HSE12s gives the (110) HfPd2Au surface (P4/mmm) (d_slab = 9.7 Å) a calculated electronic band gap of 0.00 eV.

r2SCAN+rVV10 gives Ag2TcI6 (R-3) an average volume per atom of 31.6 Å^3/atom.

HSE gives the point defect As_{S} in zinc gallium sulfide (ZnGa2S4) (P-42m) (on 1 of 16 sublattice sites) a ΔE_sub of 2.01 eV.

GGA-PBEsol gives the point defect Pd_{Ni} (next to 4 Fe, 5 Ni and 3 Pt) in Fe3Co2Pt3Ni4 (Pm) (on 1 of 8 sublattice sites) a ΔE_sub of 0.07 eV.

GGA-PBEsol predicts that MgPtIn4 (I4/mcm) has an average volume per atom of 21.7 Å^3/atom.

r²SCAN predicts that the (100) surface of ZrIn3 (I4/mmm) (6.3 Å film) has a WF of 4.13 eV.

r2SCAN+SOC predicts that the point defect Ge_{Pd} (q = 0) in NbPdGe (P-62m) (27-atom cell, μi = μi(pure element)) (remark: doubtful: it includes the strain energy of another functional's geometry) has an E_form of 1.52 eV.

HSE predicts that the point defect W_{Mo} (q = 0) (next to 8 W) in W2Mo5 (I4/mmm) (simulation box of 35 atoms) has a density of states N(E) averaged over approximately EF ± 0.4 eV of 0.427 states/eV per atom.

GGA-PBEsol predicts that the point defect Zr_{Sn} (q = 0) in Ba2ZrSnO6 (Fm-3m) (40-atom cell, μi = μi(pure element)) has an E_form of -5.08 eV.

vdW-DF3-opt2 gives Ba3Zn2Ge4 (C2/m) a density of states N(E) averaged over approximately EF ± 0.2 eV of 0.303 states/eV per atom.

HSE predicts that the (010) BaSnS3 surface (Pnma) (d_slab = 5.9 Å) has an E_surf of 0.36 J/m^2.

TASK predicts that Cu2CdSnSe3Te (Cm) has a calculated widest gap in the density of states around EF of 0.893 eV and a calculated energy gap between occupied and unoccupied states of 0.274 eV.

r²SCAN predicts that Sr2Au4Ga3Al (P-4m2) has a density of states N(E) averaged over approximately EF ± 0.4 eV of 0.417 states/eV per atom.

r²SCAN predicts that the (10-11) Pt4Cu surface (R-3m) (d_slab = 7.1 Å) has a WF of 5.55 eV.

r²SCAN predicts that Pt6AgAu3Cu4 (P1) has an average volume per atom of 14.9 Å^3/atom.

GGA-PBEsol predicts that the point defect Pt_{Pd} (q = 0) (site 7 of 7) in PtPd14Bi (Amm2) (32-atom cell, μi = μi(pure element)) has an E_form of 0.04 eV.